Calculated properties

CdTeMoO6 in P-421m, 2D form, layer count 1 by r²SCAN -> E_vac − E_VBM 8.39 eV
sodium bismuth fluoride(11-20) surface in R-3m, 6.2 Å thin film by GGA-PBEsol -> E_vac − E_VBM 6.48 eV
nickel metavanadate in C2/m, 2D form, N = 2 layers by rev-vdW-DF2 -> E_vac − E_VBM 6.49 eV
ordered CrOBr0.75Cl0.25, 2D form by HSEsol (remark: doubtful) -> E_vac − E_VBM 6.97 eV